Calculated properties

RPA@r2SCAN run on ordered Cs0.5K1.5S0.5Se0.5 [R3m] finished: alloy formation enthalpy from the R-3m parent compounds Cs4SSe and K4SSe = 20.31 meV atom⁻¹